Relaxed structures from a DFT study of an O vacancy near the interface of amorphous Al2O3 on β-Ga2O3(-201)

They can include metastable forms and reference structures, such as a clean host or a free molecule. Learned potentials proposed many of the starting structures, and made any amorphous part.

A reaction's end (Al48Ga60H2O161, charge +2), relaxed in r2SCAN:
271
Lattice="10.5862 0 0 0.3246 10.5813 0 0 0 25.3893" pbc="T T T"
Al 0.418 9.983 0.033
Ga 5.939 8.719 0.141
Ga 3.646 6.691 0.227
Ga 7.786 0.184 0.415
Ga 9.847 2.283 0.36
Ga 1.651 4.263 0.479
O 3.342 4.891 0.829
O 5.415 6.976 0.784
O 7.577 9.112 1.04
O 0.948 2.697 1.107
O 0.364 5.554 1.081
O 4.739 9.988 1.109
O 9.555 0.5 1.18
O 6.177 4.06 1.182
O 8.359 6.173 1.169
O 6.627 1.471 1.275
O 3.853 1.945 1.258
O 2.581 7.728 1.288
O 10.457 8.525 1.306
O 1.818 10.464 1.321
O 8.776 3.419 1.403
Ga 6.427 5.916 2.02
Ga 4.315 3.793 2.093
Ga 2.054 1.627 2.243
Ga 1.013 7.215 2.244
Ga 8.664 8.053 2.185
Ga 3.188 9.306 2.168
Ga 5.05 0.818 2.424
Ga 7.248 2.926 2.495
Ga 9.358 4.974 2.474
Ga 10.82 10.137 2.632
O 4.917 5.336 3.136
O 2.741 3.237 3.172
O 7.098 7.383 3.157
O 3.299 0.404 3.306
O 5.489 2.544 3.347
O 9.877 6.738 3.263
O 7.655 4.656 3.371
O 2.047 6.061 3.438
O 4.262 8.217 3.429
O 1.469 8.854 3.407
O 0.609 1.096 3.501
O 9.242 9.466 3.46
O 6.431 10.28 3.525
O 8.305 1.793 3.613
O 10.496 3.958 3.578
Ga 3.762 6.521 3.953
Ga 5.967 8.555 4.013
Ga 7.778 0.122 4.149
Ga 9.993 2.289 4.148
Ga 1.636 4.385 4.069
Ga 9.758 6.882 5.129
Ga 3.198 0.519 5.156
Ga 5.386 2.643 5.197
Ga 7.568 4.768 5.213
Ga 1.385 8.956 5.241
O 4.891 0.963 5.746
O 7.073 3.089 5.783
O 9.264 5.216 5.755
O 0.846 7.287 5.76
O 3.063 9.439 5.774
O 1.493 4.491 5.944
O 3.666 6.61 5.875
O 5.86 8.708 5.908
O 7.69 0.258 5.999
O 2.07 1.713 5.975
O 9.875 2.396 6.007
O 4.236 3.835 5.951
O 6.417 5.959 5.959
O 8.611 8.051 5.953
O 10.802 10.164 5.992
Ga 4.861 5.379 6.927
Ga 7.06 7.486 6.949
Ga 4.103 8.345 6.942
Ga 0.509 1.135 6.971
Ga 8.119 2.021 7.011
Ga 2.688 3.248 6.957
Ga 10.298 4.144 6.992
Ga 1.903 6.235 6.955
Ga 9.236 9.585 6.965
Ga 6.262 10.47 6.969
O 9.33 0.77 8.007
O 6.57 1.421 8.021
O 0.933 2.898 8.006
O 8.749 3.559 8.04
O 3.123 5.01 7.974
O 0.36 5.655 8.024
O 5.284 7.111 7.99
O 2.534 7.776 7.974
O 7.467 9.216 7.992
O 4.73 9.874 8.001
O 1.537 0.082 8.237
O 3.721 2.2 8.232
O 5.889 4.334 8.244
O 8.081 6.433 8.24
O 10.256 8.534 8.234
Ga 3.249 0.5 8.735
Ga 1.375 8.969 8.736
Ga 5.425 2.634 8.753
Ga 7.591 4.758 8.787
Ga 9.784 6.85 8.78
Ga 9.222 0.882 9.848
Ga 3.025 5.098 9.815
Ga 5.211 7.205 9.842
Ga 7.374 9.327 9.839
Ga 0.822 3.009 9.851
O 9.046 9.796 10.448
O 0.319 1.34 10.453
O 2.516 3.445 10.451
O 4.676 5.562 10.5
O 6.882 7.663 10.465
O 3.141 0.596 10.62
O 5.348 2.725 10.63
O 1.868 6.286 10.597
O 1.252 9.084 10.621
O 6.212 10.512 10.635
O 8.086 2.077 10.666
O 10.259 4.206 10.659
O 7.512 4.88 10.68
O 9.689 6.983 10.671
O 4.036 8.371 10.654
Ga 2.447 7.842 11.548
Ga 1.363 0.249 11.64
Ga 6.517 1.476 11.617
Ga 3.58 2.309 11.597
Ga 0.302 5.742 11.621
Ga 4.653 9.941 11.622
Ga 8.704 3.635 11.659
Ga 5.792 4.476 11.654
Ga 7.915 6.616 11.739
Ga 10.098 8.71 11.662
O 4.772 1.123 12.704
O 2.023 1.786 12.661
O 6.998 3.288 12.742
O 4.284 3.789 12.663
O 6.303 6.044 12.722
O 0.835 7.412 12.717
O 8.562 8.161 12.715
O 2.876 9.579 12.672
O 10.711 10.239 12.681
O 9.153 5.419 12.806
O 7.52 0.432 12.875
O 9.743 2.595 12.873
O 1.366 4.693 12.887
O 5.637 8.864 12.861
O 3.318 6.776 13.092
Ga 9.223 0.912 13.323
Ga 0.857 2.99 13.397
Ga 3.131 4.91 13.359
Ga 7.33 9.325 13.387
Ga 5.114 7.225 13.479
Al 1.624 6.854 14.247
Al 2.782 9.764 14.435
Al 4.699 1.253 14.498
Al 6.916 3.396 14.524
Al 9.211 5.563 14.619
H 10.21 8.92 14.552
O 6.33 1.781 15.035
O 4.427 10.223 14.966
O 0.309 5.952 15.108
O 1.284 0.287 15.156
O 9.13 1.071 15.183
O 0.783 2.967 15.244
O 8.549 3.918 15.17
O 5.667 4.556 15.178
O 2.852 5.218 15.172
O 2.28 8.22 15.178
H 10.385 8.553 15.186
O 7.19 9.471 15.23
O 3.549 2.401 15.307
O 5.321 7.367 15.322
O 8.054 6.742 15.355
Al 6.442 6.075 15.898
Al 1.926 1.767 15.997
Al 7.32 0.601 16.109
Al 4.067 3.98 16.085
Al 9.692 2.773 16.221
Al 5.502 9.077 16.157
Al 10.565 10.537 16.223
Al 1.294 5.167 16.526
Al 8.28 8.252 16.575
O 8.951 9.921 16.877
Al 2.337 8.327 16.997
O 5.689 0.125 17.099
O 0.127 1.454 17.171
O 10.447 4.2 17.232
O 7.932 2.043 17.273
O 3.94 9.092 17.271
O 2.652 4.23 17.357
O 6.927 5.272 17.382
O 1.481 6.805 17.375
O 6.664 8.1 17.382
O 1.049 9.522 17.376
O 2.64 1.082 17.529
O 5.055 3.602 17.64
O 9.282 7.19 17.7
Al 4.121 0.174 17.951
Al 6.896 3.46 18.113
Al 1.121 0.473 18.298
Al 8.167 5.968 18.412
Al 3.77 4.196 18.717
Al 0.3 7.451 18.729
Al 7.678 0.852 18.948
Al 10.159 4.138 18.971
O 8.405 4.267 18.996
Al 6.578 8.367 19.156
O 6.47 2.092 19.267
O 10.643 5.788 19.579
O 2.055 7.971 19.6
O 7.532 9.779 19.594
O 4.315 0.52 19.696
O 4.119 5.639 19.651
O 7.449 6.89 19.73
O 4.876 8.435 19.724
O 9.115 0.804 19.875
O 0.436 2.927 19.88
O 10.253 8.656 19.899
O 1.138 0.215 19.959
O 3.407 3.023 19.985
Al 3.565 7.255 20.119
Al 5.071 2.172 20.368
Al 9.016 9.695 20.845
Al 4.355 9.793 20.835
Al 10.508 1.341 20.924
Al 1.888 3.148 20.863
Al 1.177 9.154 20.876
O 5.712 3.803 21.029
Al 0.268 5.881 21.34
Al 4.955 5.381 21.384
Al 7.934 6.572 21.421
O 1.609 4.727 21.704
O 9.181 5.304 21.842
O 4.034 6.944 21.798
O 2.861 9.482 21.787
O 8.587 8.123 21.914
O 10.548 10.304 21.902
O 5.299 1.55 22.029
O 1.547 1.873 21.968
O 0.852 7.402 21.994
O 6.351 6.316 22.079
O 5.517 9.387 22.087
O 9.466 2.278 22.238
O 7.765 0.076 22.27
Al 6.117 0.148 22.764
Al 5.547 3.222 22.824
O 4.232 4.503 22.827
Al 5.439 7.717 22.845
Al 8.846 3.793 22.918
Al 9.205 0.714 23.219
Al 2.584 4.813 23.22
O 7.152 3.766 23.514
Al 3.062 9.463 23.585
Al 1.701 1.763 23.701
Al 0.936 7.432 23.74
Al 8.584 8.338 23.681
O 6.878 8.016 23.997
O 3.023 0.582 24.118
O 2.008 3.449 24.176
O 2.143 6.201 24.229
O 9.822 7.088 24.23
O 4.231 8.215 24.196
O 1.478 9.011 24.264
O 0.195 1.071 24.36
O 5.238 2.48 24.45
O 9.724 4.204 24.409
O 9.36 9.783 24.385
O 6.18 10.555 24.516
O 8.225 1.717 24.675
Al 4.461 1.019 25.163
Al 6.8 2.931 25.174
Al 9.553 5.707 25.301

A reaction's end (Al48Ga60H2O161, charge +2), relaxed in r2SCAN:
271
Lattice="10.5862 0 0 0.3246 10.5813 0 0 0 25.3893" pbc="T T T"
Al 0.453 9.938 0.041
Ga 5.961 8.685 0.141
Ga 3.674 6.656 0.233
Ga 7.822 0.148 0.43
Ga 9.873 2.26 0.36
Ga 1.684 4.235 0.461
O 3.373 4.856 0.832
O 5.44 6.946 0.796
O 7.599 9.079 1.044
O 0.976 2.674 1.102
O 0.393 5.517 1.083
O 4.757 9.956 1.107
O 9.582 0.475 1.189
O 3.875 1.914 1.243
O 6.198 4.021 1.163
O 8.379 6.137 1.17
O 6.645 1.438 1.264
O 2.602 7.696 1.286
O 10.481 8.496 1.313
O 1.841 10.434 1.318
O 8.808 3.392 1.415
Ga 6.453 5.885 2.024
Ga 4.337 3.763 2.091
Ga 2.074 1.602 2.234
Ga 1.033 7.188 2.243
Ga 8.686 8.025 2.189
Ga 3.205 9.278 2.165
Ga 5.063 0.795 2.417
Ga 7.266 2.903 2.48
Ga 9.377 4.95 2.483
Ga 10.838 10.115 2.634
O 4.938 5.309 3.138
O 2.763 3.209 3.174
O 7.118 7.36 3.164
O 3.312 0.386 3.297
O 5.503 2.526 3.333
O 9.891 6.719 3.26
O 7.661 4.64 3.361
O 2.065 6.038 3.435
O 4.277 8.195 3.424
O 1.487 8.834 3.405
O 0.628 1.076 3.499
O 9.257 9.446 3.463
O 6.445 10.262 3.516
O 8.317 1.775 3.606
O 10.514 3.938 3.581
Ga 3.78 6.5 3.947
Ga 5.981 8.538 4.006
Ga 7.789 0.105 4.141
Ga 10.005 2.269 4.139
Ga 1.656 4.362 4.063
Ga 3.187 0.53 5.144
Ga 9.752 6.891 5.121
Ga 5.377 2.652 5.181
Ga 7.558 4.775 5.201
Ga 1.382 8.962 5.237
O 4.881 0.973 5.731
O 9.255 5.224 5.741
O 7.062 3.097 5.77
O 0.839 7.295 5.753
O 3.057 9.451 5.768
O 4.228 3.846 5.939
O 1.49 4.5 5.934
O 6.407 5.968 5.945
O 3.662 6.617 5.866
O 8.602 8.062 5.94
O 5.852 8.716 5.898
O 7.68 0.269 5.988
O 2.061 1.727 5.96
O 9.867 2.404 5.994
O 10.794 10.176 5.975
Ga 2.678 3.262 6.948
Ga 4.852 5.391 6.92
Ga 1.898 6.244 6.943
Ga 7.05 7.496 6.937
Ga 4.096 8.356 6.931
Ga 0.497 1.151 6.959
Ga 8.107 2.034 6.998
Ga 10.29 4.156 6.974
Ga 9.226 9.601 6.95
Ga 6.249 10.485 6.951
O 9.315 0.788 7.991
O 6.554 1.434 8.014
O 0.92 2.915 7.99
O 8.737 3.577 8.022
O 3.115 5.026 7.967
O 0.351 5.667 8.011
O 5.273 7.128 7.979
O 2.525 7.789 7.963
O 7.452 9.233 7.97
O 4.721 9.89 7.996
O 1.525 0.099 8.216
O 3.71 2.216 8.216
O 5.88 4.351 8.234
O 8.067 6.449 8.227
O 10.244 8.552 8.212
Ga 3.234 0.519 8.719
Ga 5.41 2.654 8.74
Ga 1.362 8.988 8.713
Ga 7.581 4.773 8.78
Ga 9.773 6.868 8.755
Ga 9.185 0.928 9.831
Ga 0.793 3.045 9.833
Ga 3.003 5.129 9.809
Ga 5.184 7.243 9.828
Ga 7.346 9.367 9.805
O 0.285 1.377 10.426
O 2.486 3.477 10.432
O 9.015 9.837 10.424
O 4.652 5.603 10.49
O 6.851 7.711 10.453
O 3.106 0.637 10.602
O 8.043 2.147 10.608
O 5.303 2.77 10.619
O 10.226 4.237 10.644
O 1.847 6.318 10.597
O 9.671 7.019 10.637
O 4.007 8.408 10.641
O 1.232 9.119 10.592
O 7.482 4.928 10.671
O 6.193 10.532 10.655
Ga 2.42 7.882 11.529
Ga 1.324 0.293 11.616
Ga 6.48 1.555 11.581
Ga 3.538 2.361 11.602
Ga 8.672 3.669 11.65
Ga 0.27 5.772 11.603
Ga 10.08 8.748 11.634
Ga 4.594 9.992 11.607
Ga 5.752 4.533 11.663
Ga 7.895 6.647 11.703
O 1.981 1.824 12.646
O 10.688 10.276 12.643
O 4.721 1.158 12.695
O 6.966 3.351 12.725
O 4.233 3.854 12.658
O 6.271 6.103 12.717
O 0.78 7.481 12.676
O 8.522 8.209 12.664
O 2.833 9.615 12.654
O 7.504 0.524 12.794
O 9.147 5.499 12.774
O 9.705 2.611 12.855
O 1.33 4.724 12.875
O 5.566 8.906 12.861
O 3.262 6.828 13.14
Ga 7.267 9.418 13.14
Ga 9.211 0.924 13.329
Ga 0.813 3.027 13.389
Ga 3.076 4.954 13.409
Ga 5.08 7.258 13.505
Al 1.52 6.998 14.217
Al 2.737 9.814 14.418
Al 4.653 1.267 14.496
Al 6.917 3.471 14.522
Al 9.216 5.66 14.593
O 4.407 10.203 14.938
O 6.274 1.851 14.976
H 8.398 9.46 15.03
O 8.576 4.024 15.06
O 0.327 6.002 15.092
O 7.424 9.645 15.065
O 1.249 0.318 15.158
O 9.058 1.001 15.177
O 0.734 2.997 15.232
O 5.681 4.619 15.211
O 2.88 5.168 15.227
O 2.217 8.289 15.185
O 3.515 2.394 15.333
O 5.357 7.438 15.341
O 8.086 6.808 15.412
H 9.751 8.948 15.612
Al 6.487 6.131 15.941
Al 1.853 1.794 16.011
Al 7.263 0.833 16.148
Al 4.083 3.97 16.109
Al 9.63 2.877 16.212
Al 5.389 9.071 16.237
Al 10.482 10.511 16.222
Al 1.338 5.189 16.515
Al 8.441 8.298 16.728
O 5.581 0.155 16.972
O 7.942 2.391 16.982
Al 2.251 8.378 16.999
O 0.059 1.479 17.149
O 10.464 4.251 17.227
O 3.87 9.114 17.299
O 8.618 10.276 17.275
O 2.668 4.225 17.401
O 6.946 5.307 17.424
O 1.484 6.821 17.386
O 6.709 8.175 17.379
O 0.97 9.562 17.419
O 2.57 1.115 17.551
O 5.094 3.56 17.661
O 9.318 7.193 17.823
Al 4.057 0.22 17.928
Al 6.958 3.439 18.099
Al 1.035 0.524 18.322
Al 8.214 5.918 18.458
Al 3.804 4.138 18.736
Al 0.36 7.384 18.81
Al 7.765 0.517 18.914
Al 10.21 4.087 18.968
O 8.453 4.228 19.02
O 6.609 1.906 19.127
Al 6.576 8.267 19.193
O 10.696 5.72 19.612
O 2.069 7.907 19.638
O 4.369 0.457 19.663
O 4.152 5.58 19.669
O 4.874 8.354 19.724
O 7.45 6.804 19.769
O 7.53 9.613 19.756
O 9.154 0.687 19.905
O 0.486 2.845 19.852
O 1.171 0.168 19.967
O 3.476 2.94 19.985
O 10.289 8.59 19.958
Al 3.574 7.182 20.154
Al 5.211 2.079 20.285
Al 1.946 3.06 20.846
Al 4.393 9.736 20.818
Al 10.532 1.268 20.946
O 5.809 3.724 20.949
Al 1.219 9.117 20.892
Al 9.055 9.589 20.931
Al 5.016 5.299 21.355
Al 0.311 5.798 21.371
Al 7.968 6.494 21.456
O 1.656 4.642 21.695
O 4.07 6.856 21.822
O 2.902 9.425 21.783
O 9.22 5.229 21.862
O 10.6 10.237 21.945
O 5.396 1.471 21.968
O 1.571 1.811 21.971
O 0.898 7.315 22.023
O 8.638 8.029 21.965
O 6.384 6.234 22.107
O 5.542 9.314 22.082
O 9.495 2.208 22.244
O 8.14 10.564 22.322
Al 6.155 0.065 22.76
Al 5.601 3.127 22.772
O 4.275 4.384 22.754
Al 8.88 3.722 22.922
Al 5.466 7.645 22.854
Al 9.246 0.655 23.247
Al 2.646 4.748 23.198
O 7.18 3.698 23.494
Al 3.091 9.408 23.583
Al 1.731 1.715 23.703
Al 8.617 8.277 23.724
Al 0.975 7.365 23.762
O 6.904 7.96 24.01
O 3.049 0.527 24.111
O 2.057 3.399 24.172
O 2.192 6.127 24.229
O 4.257 8.161 24.2
O 9.86 7.029 24.258
O 1.512 8.952 24.273
O 0.227 1.026 24.372
O 5.262 2.411 24.41
O 9.751 4.136 24.421
O 9.4 9.728 24.416
O 6.193 10.495 24.509
O 8.253 1.672 24.68
Al 4.482 0.967 25.155
Al 6.806 2.877 25.157
Al 9.574 5.644 25.313

A reaction's end (Al48Ga60H2O161, charge +2), relaxed in r2SCAN:
271
Lattice="10.5862 0 0 0.3246 10.5813 0 0 0 25.3893" pbc="T T T"
Al 0.434 9.958 0.037
Ga 5.949 8.699 0.137
Ga 3.661 6.671 0.23
Ga 7.805 0.163 0.422
Ga 9.861 2.27 0.357
Ga 1.671 4.248 0.46
O 3.361 4.87 0.825
O 5.429 6.957 0.787
O 7.588 9.091 1.037
O 0.967 2.682 1.094
O 0.381 5.532 1.078
O 4.746 9.968 1.105
O 9.569 0.485 1.181
O 3.866 1.927 1.246
O 6.19 4.035 1.164
O 8.37 6.15 1.169
O 6.635 1.45 1.264
O 2.591 7.708 1.286
O 10.469 8.507 1.31
O 1.829 10.445 1.318
O 8.799 3.401 1.413
Ga 6.442 5.897 2.02
Ga 4.326 3.774 2.089
Ga 2.064 1.613 2.236
Ga 1.023 7.198 2.244
Ga 8.675 8.037 2.186
Ga 3.197 9.289 2.167
Ga 5.056 0.802 2.418
Ga 7.258 2.91 2.482
Ga 9.369 4.958 2.479
Ga 10.829 10.123 2.633
O 4.929 5.318 3.132
O 2.753 3.22 3.169
O 7.109 7.369 3.159
O 3.306 0.392 3.3
O 5.497 2.531 3.338
O 9.885 6.725 3.262
O 7.658 4.645 3.364
O 2.058 6.045 3.436
O 4.271 8.202 3.426
O 1.479 8.841 3.406
O 0.618 1.085 3.497
O 9.249 9.454 3.46
O 6.439 10.267 3.518
O 8.31 1.78 3.609
O 10.507 3.944 3.58
Ga 3.773 6.506 3.95
Ga 5.975 8.543 4.011
Ga 7.783 0.11 4.147
Ga 9.998 2.276 4.144
Ga 1.648 4.369 4.067
Ga 9.756 6.882 5.127
Ga 3.196 0.518 5.151
Ga 5.385 2.641 5.189
Ga 7.564 4.767 5.206
Ga 1.385 8.954 5.24
O 4.89 0.961 5.739
O 9.261 5.214 5.748
O 7.071 3.088 5.776
O 0.846 7.286 5.757
O 3.063 9.438 5.77
O 4.235 3.835 5.945
O 1.494 4.49 5.94
O 3.668 6.608 5.871
O 8.609 8.052 5.95
O 5.859 8.707 5.905
O 7.688 0.258 5.996
O 2.068 1.714 5.968
O 9.873 2.394 6.001
O 6.416 5.959 5.955
O 10.8 10.164 5.985
Ga 4.86 5.378 6.925
Ga 7.058 7.487 6.948
Ga 4.103 8.345 6.938
Ga 0.507 1.138 6.966
Ga 8.115 2.023 7.007
Ga 2.687 3.248 6.954
Ga 10.296 4.145 6.985
Ga 1.903 6.233 6.95
Ga 9.232 9.588 6.962
Ga 6.259 10.472 6.967
O 9.325 0.773 8.002
O 6.566 1.425 8.017
O 0.928 2.901 8
O 8.745 3.562 8.035
O 3.121 5.012 7.97
O 0.357 5.657 8.02
O 5.282 7.115 7.989
O 2.534 7.776 7.971
O 7.463 9.22 7.99
O 4.725 9.877 7.998
O 1.535 0.086 8.228
O 3.719 2.202 8.228
O 5.887 4.336 8.24
O 8.078 6.436 8.236
O 10.254 8.539 8.225
Ga 3.246 0.503 8.734
Ga 1.373 8.974 8.725
Ga 5.421 2.638 8.753
Ga 7.588 4.761 8.786
Ga 9.781 6.856 8.772
Ga 9.209 0.892 9.843
Ga 0.807 3.02 9.844
Ga 3.016 5.108 9.812
Ga 5.205 7.216 9.841
Ga 7.362 9.343 9.838
O 0.304 1.352 10.445
O 2.501 3.456 10.442
O 9.037 9.805 10.446
O 4.666 5.574 10.495
O 6.874 7.679 10.466
O 3.126 0.607 10.618
O 5.332 2.741 10.63
O 1.86 6.294 10.601
O 1.253 9.094 10.606
O 6.19 10.525 10.624
O 8.068 2.085 10.661
O 10.242 4.209 10.662
O 7.5 4.895 10.677
O 9.683 6.999 10.66
O 4.039 8.379 10.672
Ga 2.437 7.857 11.541
Ga 1.355 0.263 11.624
Ga 6.496 1.486 11.612
Ga 3.558 2.329 11.595
Ga 0.286 5.752 11.616
Ga 4.645 9.957 11.635
Ga 8.684 3.641 11.661
Ga 5.776 4.494 11.657
Ga 7.905 6.633 11.731
Ga 10.095 8.717 11.66
O 4.744 1.141 12.693
O 2 1.803 12.662
O 6.983 3.316 12.736
O 4.259 3.814 12.663
O 6.286 6.067 12.721
O 0.819 7.439 12.702
O 8.562 8.172 12.724
O 2.865 9.598 12.672
O 10.717 10.241 12.663
O 9.152 5.46 12.785
O 7.492 0.43 12.86
O 9.708 2.584 12.881
O 1.342 4.699 12.886
O 5.639 8.889 12.889
O 3.294 6.798 13.113
Ga 9.206 0.884 13.3
Ga 0.82 3 13.397
Ga 3.1 4.925 13.375
Ga 7.336 9.328 13.419
Ga 5.1 7.246 13.488
Al 1.605 6.915 14.234
Al 2.744 9.816 14.431
Al 4.662 1.284 14.485
Al 6.916 3.442 14.523
Al 9.204 5.649 14.595
H 9.928 8.867 14.877
O 6.294 1.821 14.984
O 4.405 10.245 14.954
O 8.562 4.007 15.1
O 0.307 6.01 15.098
O 1.256 0.336 15.176
O 9.057 0.907 15.15
O 0.73 3.002 15.246
O 5.658 4.59 15.187
O 2.841 5.234 15.19
O 2.227 8.279 15.181
O 3.521 2.43 15.311
O 5.315 7.406 15.332
O 7.268 9.486 15.284
O 8.041 6.8 15.369
H 10.307 8.521 15.434
Al 6.445 6.109 15.906
Al 1.888 1.819 16.003
Al 7.29 0.714 16.084
Al 4.075 3.998 16.098
Al 5.466 9.113 16.171
Al 10.187 0.043 16.274
Al 9.636 2.917 16.252
Al 1.315 5.217 16.518
Al 8.214 8.356 16.637
O 5.637 0.18 17.047
O 7.973 2.296 17.03
Al 2.288 8.39 17
O 0.08 1.53 17.184
O 10.455 4.285 17.24
O 8.763 10.164 17.18
O 3.894 9.142 17.273
O 2.665 4.259 17.372
O 6.938 5.296 17.379
O 1.458 6.855 17.373
O 6.608 8.141 17.419
O 0.976 9.582 17.385
O 2.598 1.133 17.542
O 5.079 3.583 17.649
O 9.253 7.276 17.718
Al 4.085 0.218 17.931
Al 6.95 3.437 18.083
Al 1.079 0.542 18.321
Al 8.189 5.969 18.402
Al 3.793 4.168 18.725
Al 0.297 7.449 18.753
Al 7.75 0.58 18.866
Al 10.178 4.136 18.98
O 8.426 4.268 18.99
O 6.587 1.95 19.144
Al 6.541 8.295 19.205
O 10.637 5.789 19.586
O 2.046 7.951 19.614
O 4.344 0.488 19.673
O 4.125 5.614 19.659
O 7.443 6.833 19.743
O 4.844 8.389 19.74
O 7.516 9.661 19.696
O 9.133 0.729 19.871
O 0.458 2.897 19.856
O 10.26 8.634 19.93
O 1.156 0.199 19.964
O 3.447 2.976 19.974
Al 3.543 7.216 20.151
Al 5.185 2.11 20.29
Al 1.922 3.103 20.845
Al 4.362 9.771 20.826
Al 10.505 1.306 20.93
Al 1.19 9.139 20.884
Al 9.025 9.633 20.898
O 5.776 3.755 20.954
Al 0.284 5.852 21.348
Al 4.985 5.328 21.35
Al 7.947 6.52 21.43
O 1.629 4.693 21.679
O 9.201 5.259 21.846
O 4.038 6.882 21.82
O 2.873 9.453 21.786
O 8.611 8.061 21.939
O 10.57 10.272 21.921
O 5.368 1.503 21.973
O 1.55 1.848 21.963
O 0.873 7.365 22.007
O 6.359 6.27 22.081
O 5.52 9.345 22.082
O 9.471 2.237 22.233
O 7.791 0.015 22.3
Al 6.134 0.097 22.757
Al 5.576 3.159 22.775
O 4.249 4.417 22.756
Al 5.444 7.673 22.846
Al 8.861 3.753 22.915
Al 9.225 0.68 23.234
Al 2.617 4.783 23.19
O 7.161 3.726 23.49
Al 3.073 9.434 23.585
Al 1.714 1.741 23.695
Al 8.598 8.3 23.701
Al 0.955 7.395 23.751
O 6.887 7.981 23.997
O 3.033 0.555 24.109
O 2.03 3.429 24.16
O 2.17 6.16 24.221
O 9.841 7.052 24.242
O 4.24 8.185 24.198
O 1.493 8.978 24.27
O 0.209 1.048 24.361
O 5.247 2.437 24.413
O 9.732 4.163 24.412
O 9.381 9.749 24.399
O 6.182 10.519 24.507
O 8.237 1.691 24.674
Al 4.469 0.99 25.154
Al 6.796 2.898 25.154
Al 9.563 5.669 25.306
